First-principles data

DFT (r2SCAN) gives NiCu2Al3 (space group Cmmm) (remark: doubtful) an orientationally averaged unscreened plasma frequency of 6.701 eV.
DFT (PBEsol) predicts that AgCuAl (space group P-3m1) has an orientationally averaged unscreened plasma frequency of 7.990 eV, a bare in-plane plasma frequency ωp,ab of 8.241 eV, a Drude ħω_p (c-axis component) of 7.460 eV, a ⟨ρλ⟩ (orientational average) of 9.661 10⁻¹⁶ Ω m², an in-plane ρλ product of 9.088 10⁻¹⁶ Ω m² and a ρλ along the c-axis of 11.05 10⁻¹⁶ Ω m².
DFT (r2SCAN) predicts that Sr2PdAuN (space group P4/mmm) (remark: doubtful) has an orientationally averaged unscreened plasma frequency of 1.593 eV, a Drude ħω_p (c-axis component) of 2.094 eV and a ρλ along the c-axis of 38.42 10⁻¹⁶ Ω m².
DFT (PBEsol) predicts that SrCd2SnSi (space group I4mm) has an orientationally averaged unscreened plasma frequency of 4.195 eV, a bare in-plane plasma frequency ωp,ab of 4.173 eV, a Drude ħω_p (c-axis component) of 4.236 eV, a ⟨ρλ⟩ (orientational average) of 18.85 10⁻¹⁶ Ω m², an in-plane ρλ product of 20.16 10⁻¹⁶ Ω m² and a ρλ along the c-axis of 16.68 10⁻¹⁶ Ω m².
DFT (r2SCAN) gives TiPdTe4 (space group P-3m1) (on the lattice of PtPdTe4) (remark: doubtful) an orientationally averaged unscreened plasma frequency of 2.526 eV, a bare in-plane plasma frequency ωp,ab of 2.785 eV and a Drude ħω_p (c-axis component) of 1.905 eV.
DFT (r2SCAN) predicts that TaNiP (space group P-6m2) (remark: doubtful) has an orientationally averaged unscreened plasma frequency of 1.871 eV and a bare in-plane plasma frequency ωp,ab of 1.842 eV.
DFT (PBEsol) predicts that NbIrCu4 (space group F-43m) (remark: doubtful: two programs disagree under PBEsol) has an orientationally averaged unscreened plasma frequency of 2.166 eV.
DFT (PBEsol) gives TiGeSi (space group C2/m) (at the lattice parameters of MoGeSi) (remark: doubtful) an orientationally averaged unscreened plasma frequency of 5.623 eV.
DFT (PBEsol) gives Zn3Ag (space group P-6m2) an orientationally averaged unscreened plasma frequency of 8.250 eV, a bare in-plane plasma frequency ωp,ab of 8.180 eV, a Drude ħω_p (c-axis component) of 8.387 eV, a ⟨ρλ⟩ (orientational average) of 9.693 10⁻¹⁶ Ω m², an in-plane ρλ product of 9.384 10⁻¹⁶ Ω m² and a ρλ along the c-axis of 10.38 10⁻¹⁶ Ω m².
DFT (PBEsol) predicts that ScNi4Ga (space group F-43m) has an orientationally averaged unscreened plasma frequency of 3.421 eV, a ⟨ρλ⟩ (orientational average) of 11.79 10⁻¹⁶ Ω m², a VRH Poisson's ratio of 0.334, a longitudinal wave velocity of the polycrystalline aggregate of 5.769 km s⁻¹, a speed of sound (shear waves, polycrystal) of 2.878 km s⁻¹ and a Debye characteristic temperature from elastic data of 415.2 K.
DFT (r2SCAN) predicts that LaRuGe2 (space group R-3m) (at the lattice parameters of LaNiGe2) (remark: doubtful) has an orientationally averaged unscreened plasma frequency of 4.359 eV, a bare in-plane plasma frequency ωp,ab of 5.125 eV and a Drude ħω_p (c-axis component) of 2.118 eV.
DFT (r2SCAN) predicts that WPt2 (space group I4/mmm) has an orientationally averaged unscreened plasma frequency of 2.435 eV, a bare in-plane plasma frequency ωp,ab of 2.635 eV, a Drude ħω_p (c-axis component) of 1.976 eV, a ⟨ρλ⟩ (orientational average) of 34.97 10⁻¹⁶ Ω m², an in-plane ρλ product of 31.71 10⁻¹⁶ Ω m² and a ρλ along the c-axis of 44.02 10⁻¹⁶ Ω m².
DFT (r2SCAN) predicts that LaGa3Al2 (space group P-3m1) (remark: doubtful: two programs disagree under PBEsol) has an orientationally averaged unscreened plasma frequency of 5.254 eV, a Drude ħω_p (c-axis component) of 3.114 eV and a ρλ along the c-axis of 38.27 10⁻¹⁶ Ω m².
DFT (r2SCAN) predicts that Zr2VAlN2 (space group Imm2) (at the lattice parameters of Ti2VAlN2) has an orientationally averaged unscreened plasma frequency of 3.332 eV and a ⟨ρλ⟩ (orientational average) of 13.49 10⁻¹⁶ Ω m².
DFT (r2SCAN) gives CoInSn4 (space group P4/mmm) (at the lattice parameters of CoAuSn4) an orientationally averaged unscreened plasma frequency of 5.420 eV, a bare in-plane plasma frequency ωp,ab of 5.771 eV, a Drude ħω_p (c-axis component) of 4.636 eV, a ⟨ρλ⟩ (orientational average) of 12.04 10⁻¹⁶ Ω m², an in-plane ρλ product of 10.66 10⁻¹⁶ Ω m² and a ρλ along the c-axis of 16.21 10⁻¹⁶ Ω m².
DFT (PBEsol) gives ordered Hf0.5Zr0.5Pd (space group Pmmm) (remark: doubtful) an orientationally averaged unscreened plasma frequency of 5.632 eV.
DFT (r2SCAN) predicts that In2GaAs2Sb (space group P-3m1) (+1.12% shear deformation between [0001] and [1-100]) (remark: doubtful: differences from other cells or methods may come from unequal k-meshes, smearings or other settings) has an orientationally averaged unscreened plasma frequency of 5.968 eV and a ⟨ρλ⟩ (orientational average) of 13.82 10⁻¹⁶ Ω m².
DFT (PBEsol) predicts that TiCuZnIn (space group F-43m) has an orientationally averaged unscreened plasma frequency of 3.441 eV, a ⟨ρλ⟩ (orientational average) of 15.93 10⁻¹⁶ Ω m², a VRH Poisson's ratio of 0.348, a longitudinal wave velocity of the polycrystalline aggregate of 4.675 km s⁻¹, a speed of sound (shear waves, polycrystal) of 2.259 km s⁻¹ and a Debye characteristic temperature from elastic data of 303.8 K.
DFT (PBEsol) predicts that YAu2As2 (space group P-3m1) has an orientationally averaged unscreened plasma frequency of 4.335 eV, a bare in-plane plasma frequency ωp,ab of 3.771 eV, a Drude ħω_p (c-axis component) of 5.286 eV, a ⟨ρλ⟩ (orientational average) of 20.40 10⁻¹⁶ Ω m², an in-plane ρλ product of 25.84 10⁻¹⁶ Ω m² and a ρλ along the c-axis of 14.35 10⁻¹⁶ Ω m².
DFT (PBEsol) gives TiHf2V (space group F-43m) (remark: doubtful) an orientationally averaged unscreened plasma frequency of 5.421 eV and a ⟨ρλ⟩ (orientational average) of 5.981 10⁻¹⁶ Ω m².
DFT (PBEsol) predicts that W3IrPt2 (space group P4/mmm) (on the lattice of Nb3IrPt2) has an orientationally averaged unscreened plasma frequency of 4.886 eV, a bare in-plane plasma frequency ωp,ab of 5.433 eV, a Drude ħω_p (c-axis component) of 3.548 eV, a ⟨ρλ⟩ (orientational average) of 12.00 10⁻¹⁶ Ω m², an in-plane ρλ product of 10.16 10⁻¹⁶ Ω m² and a ρλ along the c-axis of 18.83 10⁻¹⁶ Ω m².
DFT (PBEsol) predicts that LaAu4Zn (space group F-43m) has an orientationally averaged unscreened plasma frequency of 3.429 eV, a ⟨ρλ⟩ (orientational average) of 15.61 10⁻¹⁶ Ω m² and a longitudinal wave velocity of the polycrystalline aggregate of 3.089 km s⁻¹.
DFT (PBEsol) predicts that AuCuAg (space group P3m1) has an orientationally averaged unscreened plasma frequency of 7.998 eV, a bare in-plane plasma frequency ωp,ab of 8.170 eV, a Drude ħω_p (c-axis component) of 7.643 eV, a ⟨ρλ⟩ (orientational average) of 9.079 10⁻¹⁶ Ω m², an in-plane ρλ product of 8.817 10⁻¹⁶ Ω m² and a ρλ along the c-axis of 9.653 10⁻¹⁶ Ω m².
DFT (PBEsol) gives Ta2WCN2 (space group Cm) (remark: doubtful) an orientationally averaged unscreened plasma frequency of 1.700 eV.
DFT (PBEsol) gives SrCdIn2Ge (space group I4mm) an orientationally averaged unscreened plasma frequency of 3.791 eV, a bare in-plane plasma frequency ωp,ab of 4.163 eV, a Drude ħω_p (c-axis component) of 2.908 eV, a ⟨ρλ⟩ (orientational average) of 26.32 10⁻¹⁶ Ω m², an in-plane ρλ product of 22.92 10⁻¹⁶ Ω m² and a ρλ along the c-axis of 37.40 10⁻¹⁶ Ω m².
DFT (r2SCAN) gives LaInAlSn (space group Pmmm) an orientationally averaged unscreened plasma frequency of 6.658 eV and a ⟨ρλ⟩ (orientational average) of 10.89 10⁻¹⁶ Ω m².
DFT (r2SCAN) predicts that Mg2PtCu (space group P4/mmm) has an orientationally averaged unscreened plasma frequency of 7.103 eV, a bare in-plane plasma frequency ωp,ab of 7.857 eV, a Drude ħω_p (c-axis component) of 5.279 eV, a ⟨ρλ⟩ (orientational average) of 10.12 10⁻¹⁶ Ω m², an in-plane ρλ product of 8.560 10⁻¹⁶ Ω m² and a ρλ along the c-axis of 15.91 10⁻¹⁶ Ω m².
DFT (PBEsol) predicts that Sr2Y (space group I4/mmm) (remark: doubtful) has an orientationally averaged unscreened plasma frequency of 2.323 eV, a bare in-plane plasma frequency ωp,ab of 2.577 eV and a Drude ħω_p (c-axis component) of 1.703 eV.
DFT (PBEsol) predicts that SrAg4In (space group F-43m) has an orientationally averaged unscreened plasma frequency of 5.003 eV, a ⟨ρλ⟩ (orientational average) of 13.55 10⁻¹⁶ Ω m², a VRH Poisson's ratio of 0.339, a longitudinal wave velocity of the polycrystalline aggregate of 3.618 km s⁻¹, a speed of sound (shear waves, polycrystal) of 1.787 km s⁻¹ and a Debye characteristic temperature from elastic data of 217.6 K.
DFT (r2SCAN) predicts that Ag2PtCuAl2 (space group C2) (remark: doubtful: the cells may differ in a second way, such as a distortion that only some of them made, so their differences needn't come from the stated change) has an orientationally averaged unscreened plasma frequency of 5.459 eV and a ⟨ρλ⟩ (orientational average) of 13.14 10⁻¹⁶ Ω m².
DFT (PBEsol) predicts that Mg3GaN (space group Pm-3m) has an orientationally averaged unscreened plasma frequency of 4.842 eV, a ⟨ρλ⟩ (orientational average) of 15.10 10⁻¹⁶ Ω m², a VRH Poisson's ratio of 0.216, a longitudinal wave velocity of the polycrystalline aggregate of 6.652 km s⁻¹, a speed of sound (shear waves, polycrystal) of 4.003 km s⁻¹ and a Debye characteristic temperature from elastic data of 528.8 K.
DFT (r2SCAN) gives LaZrCu2Sb2 (space group P-3m1) an orientationally averaged unscreened plasma frequency of 3.040 eV, a bare in-plane plasma frequency ωp,ab of 2.983 eV, a Drude ħω_p (c-axis component) of 3.151 eV, a ⟨ρλ⟩ (orientational average) of 24.15 10⁻¹⁶ Ω m², an in-plane ρλ product of 25.19 10⁻¹⁶ Ω m² and a ρλ along the c-axis of 22.29 10⁻¹⁶ Ω m².